Si3Ge2Sn [Imm2] (-0.8% uniaxial strain along [100]) was studied in GFN1-xTB (tight binding), where its E_strain equals 0.415 meV per atom and its uniaxial tensile stress (negative in compression) equals -0.701 GPa. Within optB88-vdW, cubic indium phosphide [#216] (under uniaxial strain of -2.25% in the [110] direction) is found to have an E_strain of 3.502 meV per atom and a uniaxial tensile stress (negative in compression) of -1.883 GPa. Within PET-OMat-S (machine-learned potential), tetragonal CrTi3ZrN5 [#107] (ε_biax = -0.8% in the (001) plane) is found to have an E_strain of 2.273 meV per atom and a mean in-plane stress (negative in compression) of -4.574 GPa. hexagonal NbW3S8 [#187] (ε_biax = -1.2% in the (0001) plane) was studied in PBE+D3(BJ), where its E_strain equals 4.862 meV per atom and its mean in-plane stress (negative in compression) equals -3.587 GPa. A sheet of ordered WS1.5Se0.5 (uniaxial strain εxx = +1.5%, x ∥ shortest lattice vector) was studied in Stillinger-Weber (force field), where its E_strain equals 2.424 meV per atom and its uniaxial stress as force per unit width (positive for tension) equals 1.771 N/m. Within SevenNet-l3i5 (machine-learned potential), Ti4VCN4 [R3m] (+1.5% biaxial strain in the (0001) plane, other dimensions held) is found to have an E_strain of 8.083 meV per atom and a mean in-plane stress (negative in compression) of 8.782 GPa. tetragonal ordered W0.5Mo0.5O3 [#85] (ε_biax = +1.5% in the (001) plane) was studied in DFT-PBE, where its E_strain equals 1.600 meV per atom and its mean in-plane stress (negative in compression) equals 2.072 GPa. rock salt lithium chloride (under uniaxial strain of +0.8% in the [001] direction) was studied in DFT-PBE, where its E_strain equals 0.131 meV per atom and its uniaxial tensile stress (negative in compression) equals 0.306 GPa. Ruddlesden–Popper Li2SrNb2O7 [#139] (ε_biax = +1% in the (001) plane) was studied in DFT-PBE, where its E_strain equals 2.312 meV per atom and its mean in-plane stress (negative in compression) equals 2.997 GPa. Within DFT-PBEsol, Sn2SiGeO8 [Pmmm] (-1% biaxial strain in the (001) plane) is found to have an E_strain of 4.348 meV per atom and a mean in-plane stress (negative in compression) of -6.287 GPa. SnGe5N8 [Pm] (+5.4% shear strain between [001] and [010]) was studied in DFT-PBEsol, where its E_strain equals 6.975 meV per atom and its shear stress equals 3.156 GPa. trigonal tellurium [#154] (ε_biax = +0.8% in the (0001) plane) was studied in r2SCAN+D3(BJ), where its E_strain equals 0.289 meV per atom and its mean in-plane stress (negative in compression) equals 0.194 GPa. Within PET-OMAD-S (machine-learned potential), tetragonal BaSrHf2O6 [#123] (ε_biax = -2% in the (001) plane) is found to have an E_strain of 14.28 meV per atom and a mean in-plane stress (negative in compression) of -8.543 GPa. wurtzite GaAs [P63mc] (+2.4% biaxial strain in the (0001) plane) was studied in DFT-PBE, where its E_strain equals 11.88 meV per atom and its mean in-plane stress (negative in compression) equals 3.138 GPa. Within SevenNet-0 (machine-learned potential), monoclinic Y3Ir2Ga2Sb2 [#12] (+1.5% [001] uniaxial strain, lateral dimensions fixed) is found to have an E_strain of 1.877 meV per atom and a uniaxial tensile stress (negative in compression) of 1.845 GPa. Within PET-OMAD-S+D3(BJ) (machine-learned potential), trigonal Ga2AlAs3 [#156] (ε_biax = -1.5% in the (0001) plane) is found to have an E_strain of 4.933 meV per atom and a mean in-plane stress (negative in compression) of -2.434 GPa. trigonal Ti2CN [#164] (+2.25% [0001] uniaxial strain, lateral dimensions fixed) was studied in MACE-MPA-0 (machine-learned potential), where its E_strain equals 7.836 meV per atom and its uniaxial tensile stress (negative in compression) equals 11.08 GPa. Within GFN1-xTB (tight binding), trigonal ordered Sn0.25Ge0.75 [#156] (under uniaxial strain of -0.5% in the [0001] direction) is found to have an E_strain of 0.154 meV per atom and a uniaxial tensile stress (negative in compression) of -0.401 GPa. Within PBE+D3(BJ), hexagonal ScNbSe4 [#187] (ε_biax = -1.2% in the (0001) plane) (remark: doubtful) is found to have an E_strain of 2.709 meV per atom. CoNiB [Ima2] (-0.8% biaxial strain in the (001) plane) was studied in PET-OMat-S (machine-learned potential), where its E_strain equals 1.335 meV per atom and its mean in-plane stress (negative in compression) equals -3.103 GPa. Within RPBE, a sheet of InGaS2 (-1% biaxial strain in its plane) is found to have an E_strain of 1.482 meV per atom and a mean in-plane 2D stress (positive = tensile) of -0.790 N/m. rhombohedral In2AlGaO6 [#146] (ε_biax = -1% in the (0001) plane) was studied in SevenNet-0 (machine-learned potential), where its E_strain equals 2.543 meV per atom and its mean in-plane stress (negative in compression) equals -3.706 GPa. orthorhombic Fe7Pd [#65] (under uniaxial strain of -1% in the [100] direction) was studied in CHGNet 0.3.0 (machine-learned potential), where its E_strain equals 0.160 meV per atom and its uniaxial tensile stress (negative in compression) equals -0.290 GPa. Within SevenNet-l3i5 (machine-learned potential), fluorite-type CoSi2 [Fm-3m] (-2% biaxial strain in the (001) plane) is found to have an E_strain of 2.150 meV per atom and a mean in-plane stress (negative in compression) of -1.213 GPa.